According to DFT (r2SCAN), Ni3PdPt4Pb4 [Cm] has a ⟨d⟩ from the Pb site to its 9 NNs of 2.890 Å.